According to MACE-MPA-0 (machine-learned potential), substitutional vanadium on the Ta site in a sheet of TaWS₄ (on 1 of 6 sublattice sites) has a substitutional energy of 0.63 eV.